{"compound": "a 3-atom Co cluster on bare Ge(100), with buckled dimers (p(2×2))", "system": "lowest form found, including any reaction with the surface", "method": "r2SCAN+rVV10", "remark": "this method missed its lab check; an atom lies within the surface; may include a change of the surface itself; it reacts with the surface, and a lower structure may well be missing", "binding energy per atom against isolated adatoms (positive if bound) [eV]": 0.56}
{"compound": "interstitial H near the interface of amorphous HfO2 on amorphous InGa3Zn2O8", "system": "6.0 Å into the amorphous HfO2 from interface 2, bonded to 1 O at charge +1, bonded to 2 Hf at charge -1", "method": "HSE06 hybrid DFT", "remark": "one site in one model; one charge is only metastable; not converged with the cell's size; this method missed its lab check", "transition level above valence band of amorphous InGa3Zn2O8 (+1/0) [eV]": 5.61, "transition level below conduction band of amorphous InGa3Zn2O8 (+1/0) [eV]": -2.75, "transition level above valence band of amorphous HfO2 (+1/0) [eV]": 5.50, "transition level below conduction band of amorphous HfO2 (+1/0) [eV]": 0.05, "transition level above valence band of amorphous InGa3Zn2O8 (+1/-1) [eV]": 3.67, "transition level below conduction band of amorphous InGa3Zn2O8 (+1/-1) [eV]": -0.81}
{"compound": "wz-GaN:Ca,Ti with 16.7% Ca and 16.7% Ti as percentages of all cation sites", "system": "fully relaxed, single Ga32Ca8Ti8N48 SQS", "method": "DFT-LDA", "remark": "not checked against measurements", "electromechanical coupling kt² [%]": 5.1}
{"compound": "porous organosilicate glass (SiCOH) with two methyl groups to three Si (modelled as Si27C18O45H54)", "system": "one HCl molecule, at one cell's bottleneck, centred 2.37 Å from the nearest atom of the undisturbed glass, closest contact H to H 2.27 Å", "method": "r2SCAN on r2SCAN+rVV10 geometries", "remark": "not checked against measurements; the glass is a bond-switching model; a lower path may be missing", "barrier to permeation (highest point of the easiest path through the glass, relative to the free gas) [eV]": -0.08, "barrier to diffusion (highest point of the easiest path through the glass, relative to the lowest site) [eV]": 0.21}
{"compound": "3C-SiC", "system": "Ga-on-Si substitution", "method": "DD-RSH-CAM", "remark": "this charge state isn't settled", "distance from the Ga atom to its nearest neighbour, C (charge 0) [Å]": 1.98, "displacement of the Ga atom from the lattice site (charge 0) [Å]": 0.04, "distance from the Ga atom to its nearest neighbour, C (charge -1) [Å]": 2.01, "displacement of the Ga atom from the lattice site (charge -1) [Å]": 0.00}
{"compound": "fluorosilicate glass (SiOF) with 7 atomic percent fluorine (model composition Si36F8O68)", "system": "one H2O molecule, at one cell's limiting aperture, a ring window of 8 Si and 8 O atoms, centered 2.32 Å from the closest atom of the undeformed glass, nearest contact H–O 1.85 Å", "method": "transition-state theory on r2SCAN+rVV10", "remark": "not checked against measurements; the glass is a bond-switching model; uncertain by an order of magnitude or more; a real film may be far more permeable", "log10 of the permeability in mol/(m s Pa) (that cell's, dilute gas, 200 °C)": -14.3, "log10 of the permeability in mol/(m s Pa) (that cell's, dilute gas, 400 °C)": -14.4, "log10 of the permeability in mol/(m s Pa) (that cell's, dilute gas, 900 °C)": -14.4}
{"compound": "dissociation of adsorbed CH2N into adsorbed HCN and an adsorbed H atom on Ni-terminated δ-Ni2Si(100) (axes b < a < c)", "method": "harmonic transition-state theory on optB88-vdW//rev-vdW-DF2", "remark": "the same calculation in rev-vdW-DF2 missed its lab check on barriers", "log10 of the forward rate constant in s⁻¹ (200 °C)": 5.6, "log10 of the forward rate constant in s⁻¹ (300 °C)": 6.9, "log10 of the forward rate constant in s⁻¹ (400 °C)": 7.8, "log10 of the backward rate constant in s⁻¹ (300 °C, per site at unit coverages)": 8.3}
{"compound": "gas-phase reaction MnCp(CO)2(NCMe) → MnCp(CO)2 + MeCN", "system": "NCMe: acetonitrile", "method": "a collision-limit estimate on r2SCAN-D4//PBE0-D3(BJ)", "remark": "not checked against measurements; a ground state's spin is unsure", "log10 of an upper bound on the high-pressure rate constant in s⁻¹ (200 °C)": 3.8, "log10 of an upper bound on the high-pressure rate constant in s⁻¹ (300 °C)": 6.5, "log10 of an upper bound on the high-pressure rate constant in s⁻¹ (400 °C)": 8.3}
{"compound": "reaction TiCl3I⁺(g) → TiCl2I(g) + Cl⁺(g)", "method": "ωB97M-V//ωB97X-D3(BJ)", "remark": "not checked against measurements", "dissociation energy at 0 K [eV]": 6.92}
{"compound": "amorphous indium gallium zinc oxide with an atomic ratio of In:Ga:Zn = 2:1:2", "system": "O atom (bonded to 2 Ga and 2 Zn; 2.64 Å from the defect) at an O vacancy holding one H (charge +1; as H on metal; the missing O was bonded to 1 In and 2 Ga; nearest metals Ga at 2.1 Å, Ga at 2.4 Å, In at 2.7 Å, Zn at 3.2 Å and Zn at 3.2 Å)", "method": "HSE06 on r2SCAN geometries", "remark": "such values missed their lab check; a learned potential made the glass", "quadrupole coupling C_Q of ¹⁷O [MHz]": 2.87}
{"compound": "Nb", "space_group": "#229", "system": "unsupported Ø 0.65 nm nanowire with [100] axial orientation, made, temperature 300 K, axial current flow, 6 atoms in the 1D unit cell", "method": "PBEsol on rescaled r2SCAN geometries", "remark": "not checked against measurements; functionals differ widely on its moments; its moments gain little, and may vanish with more k-points", "ballistic conductance (Fermi level shifted by -0.2 eV) [G₀]": 7.69, "ballistic conductance (Fermi level shifted by -0.1 eV) [G₀]": 7.40, "ballistic conductance (Fermi level shifted by +0.1 eV) [G₀]": 6.37, "ballistic conductance (Fermi level shifted by +0.2 eV) [G₀]": 8.40}
{"compound": "In-Zn-O in the amorphous phase (In:Zn at. ratio 1:5)", "system": "O atom (bonded to 4 Zn; to 5 Zn without the defect; 3.43 Å from the defect) at an O vacancy holding one H (charge +1; as H on metal; the missing O was bonded to 4 Zn; nearest metals Zn at 1.9 Å, Zn at 2.0 Å, Zn at 2.0 Å, Zn at 2.8 Å and Zn at 3.1 Å)", "method": "HSE06 on r2SCAN geometries", "remark": "such values missed their lab check; a learned potential made the glass; the sign means little, as η is near 1", "quadrupole coupling C_Q of ¹⁷O [MHz]": -2.82}
{"compound": "clean W(110)", "system": "reaction MoO2Cl2 → MoOCl2* + O* at a full inhibitor layer of 3-hexyne (bound by hexyne → C6H9* + ½ H2; 3.4 per nm²), 1.48 nm² surface unit cell, gas-phase pressure of 10 Pa", "method": "transition-state theory on optB88-vdW//r2SCAN+rVV10", "remark": "not checked against measurements; from a constrained structure, not a true saddle; the top may be a constrained point on the way into the layer; with estimated vibrations", "log10 of the net rate per site in s⁻¹, ignoring competing reactions (250 °C)": -0.6, "log10 of the net rate per site in s⁻¹, ignoring competing reactions (400 °C)": -0.6, "log10 of the net rate per site in s⁻¹, ignoring competing reactions (550 °C)": -0.6}
{"compound": "WSi2", "space_group": "I4/mmm", "system": "cleavage on the (110) plane, C11b structure, cut between atomic planes 2.27 Å apart, with W and Si outermost on both sides", "method": "r2SCAN meta-GGA", "rigid separation energy (at a rigid opening of 0.15 Å) [J/m²]": 0.178, "rigid separation energy (at a rigid opening of 0.3 Å) [J/m²]": 0.600, "rigid separation energy (at a rigid opening of 0.45 Å) [J/m²]": 1.143, "rigid separation energy (at a rigid opening of 0.54 Å) [J/m²]": 1.491, "rigid separation energy (at a rigid opening of 0.6 Å) [J/m²]": 1.724, "rigid separation energy (at a rigid opening of 0.8 Å) [J/m²]": 2.469}
{"compound": "AlN:Zn,V (33.3 and 16.7 cat%, respectively), layered hexagonal structure with the layers fixed flat", "system": "fully relaxed, single Al24Zn16V8N48 SQS", "method": "DFT (PBEsol)", "remark": "not checked against measurements", "lattice constant a [Å]": 3.322, "lattice constant c [Å]": 4.359}
{"compound": "NH2/NH-terminated β-Si3N4(0001) (6.0 NH2 nm⁻², 6.0 NH nm⁻²)", "system": "band of the umbrella of CH3 bonded to Si (2 modes per cell) at the reacting site after the step N-H* + SiMe2(NMe2)2 → N-SiMe2(NMe2)* + HNMe2, cell covering 1.5 square nanometres", "method": "r2SCAN+rVV10", "remark": "such values missed their lab check in r2SCAN+rVV10; the product may have lower forms", "harmonic wavenumber (intensity-weighted mean) [cm-1]": 1262, "harmonic wavenumber with D in place of H [cm-1]": 1001}
{"compound": "Co(CH3CH(CH2)NC(CH3)NCH(CH3)CH3) adsorbed on Co/Si-terminated CoSi(100)", "method": "rev-vdW-DF2", "shortest bond from adsorbate Co to surface Si [Å]": 2.20, "shortest bond from adsorbate Co to surface Co [Å]": 2.55, "shortest bond from adsorbate C to surface Si [Å]": 1.92, "shortest bond from adsorbate N to surface Co [Å]": 1.93, "longest C-C bond length within the adsorbate [Å]": 1.53, "longest Co-N bond length within the adsorbate [Å]": 1.96}
{"compound": "amorphous In-Ga-Zn oxide (In:Ga:Zn = 1:4:1)", "system": "O atom (bonded to 1 In and 2 Ga; 3.40 Å from the defect) at interstitial H (charge -1; as a hydroxyl; nearest metals Ga at 2.4 Å, Ga at 2.5 Å, In at 2.6 Å, Ga at 2.7 Å and In at 2.9 Å)", "method": "r2SCAN meta-GGA", "remark": "such values missed their lab check; a learned potential made the glass; metals trap two of the electrons, and in HSE06 such forms are almost never as stable as charge +1; includes a lasting rearrangement of the glass", "quadrupole coupling C_Q of ¹⁷O [MHz]": 3.74, "field-gradient asymmetry η": 0.32}
{"compound": "isolated Fe atom on defective free-standing ML 1H-MoS2 (one V_S, upper S sublayer)", "method": "r2SCAN+rVV10", "remark": "this method missed its lab check", "binding energy (at its deepest site, against the free atom, positive if bound) [eV]": 3.76, "energy relative to the free atom (at the transition state for passing through) [eV]": -0.29, "energy relative to bulk Fe (at its deepest site) [eV]": 1.12, "energy relative to bulk Fe (at the transition state for passing through) [eV]": 4.60, "energy relative to an adatom on the pristine sheet (at its deepest site) [eV]": -1.69, "energy relative to an adatom on the pristine sheet (at the transition state for passing through) [eV]": 1.79}
{"compound": "the reaction Ti(NH2)F* + H* → Ti(NH2)* + HF* on N/Ti-terminated TiN(100)", "method": "harmonic transition-state theory on rev-vdW-DF2", "remark": "this method missed its lab check on barriers; freeing the products takes more than this barrier; a much lower path may exist; a reactant or product has no intact minimum", "log10 of the forward rate constant in s⁻¹ (200 °C, per site at unit coverages)": -14.7, "log10 of the forward rate constant in s⁻¹ (300 °C, per site at unit coverages)": -9.8, "log10 of the forward rate constant in s⁻¹ (400 °C, per site at unit coverages)": -6.4}
{"compound": "GaAs", "space_group": "#216", "system": "uniaxial tension along [111] superimposed on a constant hydrostatic pressure of 8 GPa, other stress components relaxed, stress and strain relative to the hydrostatic state", "method": "r2SCAN meta-GGA", "transverse strain (along [1-10], at 1% tensile strain) [%]": -0.2, "transverse strain (along [1-10], at 2.5% tensile strain) [%]": -0.6, "transverse strain (along [1-10], at 5% tensile strain) [%]": -1.1, "transverse strain (along [1-10], at 7.5% tensile strain) [%]": -1.5, "transverse strain (along [1-10], at 10% tensile strain) [%]": -1.9, "transverse strain (along [1-10], at 12.5% tensile strain) [%]": -2.2}
{"compound": "cleavage of the Si–Cl bond by water, assisted by HF, in the SiH2(SiH3)–Cl cluster model of halogen-etched silicon in aqueous solution", "system": "microsolvated by 3 extra waters, 1 mol/L etchant, associative route", "method": "ωB97M-V/SMD//B3LYP-D4", "remark": "this method missed its lab check; the change with temperature is unreliable; rough, as its top isn't a saddle", "Gibbs energy barrier at 80 °C (largest rise from the reactants or any minimum reached first) [kJ/mol]": 42.0, "log10 of the Eyring rate per bond in s⁻¹ (80 °C, 1 mol/L of etchant)": 6.6}
{"compound": "HfO2 with the monoclinic P21/c structure, Ca acceptors on 6.25% of the cation sublattice, O-site vacancies (3.12%) providing charge compensation", "system": "ε_xx = ε_yy = +2% referred to the polar phase's (111) plane, this phase's own lowest-energy orientation, one SQS realization, Hf30Ca2O62", "method": "DFT (PBEsol)", "remark": "not checked against measurements", "mean static permittivity (at fixed strain)": 18.7, "static permittivity normal to the film (at fixed strain, with its long axis at about 55° to the film's normal, its twofold axis at about 55° to the film's normal and the normal within its obtuse angle)": 19.0, "mean optical permittivity": 4.95, "lowest principal static permittivity (at fixed strain)": 15.8, "middle principal static permittivity (at fixed strain)": 19.4, "highest principal static permittivity (at fixed strain)": 20.8}
{"compound": "ring-opening reaction of cyclo[C(CHC)CCCHCH]* to adsorbed CCHCHC(C)CHC over Ir(111)", "method": "harmonic transition-state theory on rev-vdW-DF2", "remark": "this method missed its lab check on barriers; the saddle has no imaginary mode on a rigid slab; DFT didn't follow the whole path", "log10 of the forward rate constant in s⁻¹ (200 °C)": 11.5, "log10 of the forward rate constant in s⁻¹ (300 °C)": 11.8, "log10 of the forward rate constant in s⁻¹ (400 °C)": 12.0, "log10 of the backward rate constant in s⁻¹ (300 °C)": 3.8}
{"compound": "a single Zn adatom on bare GaN(10-10)", "method": "r2SCAN+rVV10", "remark": "this method missed its lab check on metal adatoms", "adsorption energy from the free atom (negative if bound) [eV]": -1.203}
{"compound": "β-ZrF4(-111)", "system": "reaction Zr* + 4 F* + NH3(g) → Zr vacancy + ZrF4(NH3)(g) at a top Zr atom (originally bonded to 6 F), 1.80 nm² cell", "method": "RPBE//r2SCAN+rVV10", "remark": "not checked against measurements", "overall reaction energy per atom removed [eV]": -0.16}
{"compound": "amorphous InGaZnO4 (cooled at 3 K/ps)", "system": "O atom (bonded to 2 In, 1 Ga and 1 Zn; 3.84 Å from the defect) at interstitial H (charge -1; as H on metal; nearest metals Zn at 1.6 Å, Zn at 1.8 Å, Ga at 2.8 Å, Ga at 3.0 Å and In at 3.1 Å)", "method": "HSE06 on r2SCAN geometries", "remark": "such values missed their lab check; a learned potential made the glass; usually not the lowest form at this charge", "quadrupole coupling C_Q of ¹⁷O [MHz]": -3.13}
{"compound": "RuAl", "space_group": "#221", "system": "freestanding 1.12 nm thick membrane with (111) surface orientation, made, thickness 13 atomic layers, two Al-terminated surfaces, plus an ordered top-side H adlayer, areal density 6.5 at./nm², T = 300 K, I ∥ [10-1]", "method": "r2SCAN meta-GGA", "remark": "not checked against measurements", "ballistic conductance per width (Fermi level shifted by -0.2 eV) [G₀/nm]": 13.0, "ballistic conductance per width (Fermi level shifted by -0.1 eV) [G₀/nm]": 12.3, "ballistic conductance per width (Fermi level shifted by +0.1 eV) [G₀/nm]": 10.3, "ballistic conductance per width (Fermi level shifted by +0.2 eV) [G₀/nm]": 9.22}
{"compound": "Ru(0001), with a quarter layer of O in hcp hollows (2×2)", "system": "F atom (bonded to C; one of 3 alike) of intact adsorbed CF3COOH, coverage 0.99 per nm²", "method": "PBEsol ΔSCF on r2SCAN+rVV10 geometries", "remark": "its lab check passed, but had no case like this; a charge-transfer final state, so the main line may lie higher", "core-level F 1s binding energy (from the Fermi level, calibrated to one measured line) [eV]": 687.92}
{"compound": "amorphous Al2O3 surface with an OH density of 7.2 nm⁻²", "system": "reaction Hf(OtBu)4 → Hf(OtBu)3* + OtBu* (Hf(OtBu)4 = tetrakis(tert-butoxo)hafnium), cell footprint 2.22 nm²", "method": "ωB97M-V//r2SCAN+rVV10", "remark": "r2SCAN+rVV10 missed its lab check on barriers; one patch of a glass that a learned potential made; the saddle may be that of another motion; the slab has a lower form", "transition-state energy (relative to the separated reactants) [eV]": -1.42}
{"compound": "freestanding Hf0.5Zr0.5O2 membrane with (011) faces and 8 cation layers, derived from the monoclinic P21/c polymorph", "system": "alternately stacked Hf and Zr planes, NH replacing O at a coverage of 1 per 38 Å² cell on each face", "method": "r2SCAN+rVV10", "remark": "not checked against measurements; sensitive to the arrangement of H", "change from the bulk in the spacing between cation layers 7 and 8 (counted from the face with the higher vacuum level) [%]": -14.4}
{"compound": "ZrCo6Ge6", "space_group": "#191", "system": "structure optimized with r2SCAN", "method": "LAK", "mean Fermi velocity [×10⁵ m/s]": 3.75}